First-principles data

crystal	case	functional	remark	NQCC C_Q for ¹⁷O [MHz]	η (EFG)
amorphous InGaZnO4 of low density (4.75 g/cm³)	O atom (neighbours Zn at 1.94 Å (which has 3 O), Zn at 2.06 Å (3 O), In at 2.20 Å (5 O), In at 2.21 Å (5 O); 2.78 Å from the defect) at an O vacancy (charge +2; the missing O was bonded to 1 In and 3 Zn; nearest metals In at 2.0 Å, Zn at 2.0 Å, Zn at 2.3 Å, Zn at 3.1 Å and Zn at 3.2 Å)	HSE06 on r2SCAN geometries	such values missed their lab check; a learned potential made the glass	2.07	0.60